CCH₂CH₂CHCCH₂CHC(ads) on Ir(211) / rev-vdW-DF2 / closest C(ads)–Ir(surf) contact: 2.00 Å / longest intra-adsorbate C-C bond length: 1.54 Å
CH2N adsorbed on Al/Ir-terminated IrAl(110) / rev-vdW-DF2 / closest C(ads)–Ir(surf) contact: 2.22 Å / closest N(ads)–Al(surf) contact: 1.87 Å / closest N(ads)–Ir(surf) contact: 2.09 Å / longest C-H bond length in the adsorbate: 1.10 Å / intra-adsorbate C–N bond length: 1.37 Å